Calculated properties

According to SevenNet-l3i5 (machine-learned potential), a neutral O-site vacancy (6-fold site) in ZnCaO2 (Pnma, No. 62) (32-atom cell, from the pure elements) has an E_form of 4.71 eV. At the SCAN+rVV10 level, a neutral In-on-P antisite (site 1 of 3) in In5GaP6 (C2) (36-atom cell, from the pure elements) (remark: doubtful: it includes the strain energy of another functional's geometry) shows an E_form of 2.73 eV. At the AM05 level, a neutral Ge-on-Sn antisite defect (site 2 of 3) in ordered Sn0.5Ge0.5Se (P3m1, No. 156) (36-atom cell, from the pure elements) (remark: doubtful: it includes the strain energy of another functional's geometry) shows an E_form of 0.47 eV. At the r²SCAN-L level, a neutral Sc-site vacancy in Al3Pd2Sc3Si (P31m, No. 157) (54-atom cell, from the pure elements) (remark: doubtful: it includes the strain energy of another functional's geometry) shows an E_form of 2.56 eV. At the LDA level, a neutral Te vacancy (site 2 of 4) in HfSnS2Te2 (P3m1) (36-atom cell, from the pure elements) (remark: doubtful: it includes the strain energy of another functional's geometry) shows an E_form of 2.74 eV. According to HSE06, a neutral Ga vacancy in TaPt9Ga2 (P4/mmm) (24-atom cell, from the pure elements) (remark: doubtful: it includes the strain energy of another functional's geometry) has an E_form of 3.15 eV. According to r2SCAN, a neutral Cr-site vacancy (7-fold site) in Cr3HfGe2 (P6_3/mmc, No. 194) (36-atom cell, from the pure elements) (remark: doubtful) has an E_form of -0.07 eV. At the r²SCAN+D3(BJ) level, a neutral Nb-site vacancy (site 2 of 3) in ordered Ta0.5Nb1.5O5 (P1, No. 1) (28-atom cell, from the pure elements) (remark: doubtful: it includes the strain energy of another functional's geometry) shows an E_form of 13.69 eV. According to PBEsol, neutral N in an interstitial position in InNb6Ta (Pm-3, No. 200) (32-atom cell, from the pure elements) has an E_form of -1.38 eV. According to PET-OMAD-S (machine-learned potential), a neutral In self-interstitial in In4Au3Sb2 (P3m1, No. 156) (36-atom cell, from the pure elements) (remark: doubtful: the cell, or its vacuum, may be too small for this result) has an E_form of 1.34 eV. According to PBEsol, a neutral Al-site vacancy in AlCrTi4N2 (P-6m2, No. 187) (32-atom cell, from the pure elements) has an E_form of 3.46 eV. At the SevenNet-l3i5 (machine-learned potential) level, a neutral Ca-site vacancy in CuPt3Ca2 (R-3m, No. 166) (24-atom cell, from the pure elements) shows an E_form of 2.25 eV. According to r²SCAN+rVV10, neutral O in an interstitial position in Au8Pd4Ca (C2/m, No. 12) (26-atom cell, from the pure elements) has an E_form of -0.59 eV. At the HSE06 level, a neutral Sc-site vacancy (7-fold site) in Ni2IrSc4 (R-3m, No. 166) (28-atom cell, from the pure elements) (remark: doubtful: it includes the strain energy of another functional's geometry) shows an E_form of 3.38 eV. At the r²SCAN+D3(BJ)-ATM level, a neutral Cd-site vacancy (site 4 of 5) in ZnCd5Se4Te2 (Cm, No. 8) (36-atom cell, from the pure elements) shows an E_form of 3.43 eV. At the rVV10 level, neutral H in an interstitial position in LuSBr (Pmmn, No. 59) (24-atom cell, from the pure elements) shows an E_form of 2.10 eV. At the HSE06 level, a neutral N-site vacancy (site 3 of 4) in Al3N2As (P3m1, No. 156) (36-atom cell, from the pure elements) (remark: doubtful: it includes the strain energy of another functional's geometry) shows an E_form of 5.22 eV. At the HSE06 level, a neutral Pt-on-Rh antisite defect in SnPdPtRh (Pmmm, No. 47) (32-atom cell, from the pure elements) (remark: doubtful: it includes the strain energy of another functional's geometry) shows an E_form of -0.36 eV. According to r²SCAN+D3(BJ)-ATM, a neutral Hf-on-vanadium antisite defect in V8TiHfSi6 (C2, No. 5) (32-atom cell, from the pure elements) (remark: doubtful: it includes the strain energy of another functional's geometry) has an E_form of 0.16 eV. According to MACE-MPA-0 (machine-learned potential), a neutral In-on-As antisite defect (site 3 of 3) in AlIn4P2As3 (Imm2, No. 44) (30-atom cell, from the pure elements) has an E_form of 1.96 eV. At the PBEsol level, a neutral Al vacancy in AlNbO4 (F-43m) (24-atom cell, from the pure elements) shows an E_form of 14.58 eV. At the LDA level, a neutral Te-site vacancy (site 3 of 3) in ordered In0.75Ga0.25Te (Pmmm, No. 47) (32-atom cell, from the pure elements) (remark: doubtful: it includes the strain energy of another functional's geometry) shows an E_form of 1.72 eV. At the r2SCAN level, a neutral La vacancy in La2RuN3 (Immm) (30-atom cell, from the pure elements) shows an E_form of 7.19 eV. At the r²SCAN+rVV10 level, a neutral Ga vacancy (next to 2 Ga and 6 Mn) in Mn6Ga5 (P63/mmc) (44-atom cell, Ga-rich) (remark: doubtful: it includes the strain energy of another functional's geometry) shows an E_form of 0.92 eV. At the HSE06 level, a neutral Te-site vacancy (site 2 of 4) in Sn2Ge3SeTe4 (Cm, No. 8) (30-atom cell, from the pure elements) (remark: doubtful: it includes the strain energy of another functional's geometry) shows an E_form of 2.38 eV. According to PET-OMat-S (machine-learned potential), a neutral Sc-site vacancy (16-fold site) in Ni7Sc3B2 (C2/m, No. 12) (36-atom cell, from the pure elements) has an E_form of 1.96 eV. According to LDA, a neutral Nb vacancy (3-fold site) in NbN (P-62m) (36-atom cell, N-rich) (remark: doubtful: it includes the strain energy of another functional's geometry) has an E_form of 2.05 eV. According to AM05, a neutral As-on-Al antisite defect in ordered Ga0.75Al0.25As (Pmm2, No. 25) (32-atom cell, from the pure elements) (remark: doubtful: it includes the strain energy of another functional's geometry) has an E_form of 2.29 eV. At the r²SCAN+D3(BJ) level, a neutral Se-on-S antisite defect (site 1 of 3) in SnHf2S3Se3 (P3m1, No. 156) (63-atom cell, from the pure elements) shows an E_form of 0.51 eV. At the PBEsol level, a neutral S vacancy (next to 1 Mg and 3 Y) in Mg2Y3CrS8 (R-3m) (28-atom cell, from the pure elements) shows an E_form of 4.04 eV. At the r²SCAN+SOC level, neutral N in an interstitial position in Zn4PdHf (P6/mmm, No. 191) (36-atom cell, from the pure elements) (remark: doubtful: it includes the strain energy of another functional's geometry) shows an E_form of -0.61 eV. According to r2SCAN, a neutral C-site vacancy (next to 1 Mo, 1 Nb and 4 Ti) in MoNbTi6C4 (R3m, No. 160) (24-atom cell, from the pure elements) has an E_form of 2.69 eV.